Simulation summary

crystal; symmetry; case; functional; result
Nb; Im-3m; interstitial O at the 1/2⟨111⟩ 71° mixed dislocation, dislocation with b = 1/2⟨111⟩ lying along ⟨111⟩ in the (110) slip plane, defect–image distance 8.5 Å along the line; DFT (PBEsol); "shortest bond length of O at the dislocation core 2.11 angstrom; q_Löwdin(O) at the dislocation core -0.54 e; separation between the most favourable binding site and the centre of the dislocation core 2.7 angstrom; excess Voronoi volume of its most stable site in the clean dislocation core 3.0 %"
SiC; P6_3mc; interstitial O at the C core of the basal 90° Shockley partial, 4H polytype, Burgers vector 1/3⟨1-100⟩, line along ⟨11-20⟩, glide plane (0001), core structure: glide set, with the double-period reconstruction, one defect per 12.3 Å of line; r2SCAN meta-GGA; "nearest-neighbour distance of O in the bulk, charge state 0 1.41 angstrom; q_Löwdin(O), bulk, defect charge 0 -0.57 e; bulk defect relaxation volume (q = 0) 10.0 Å^3"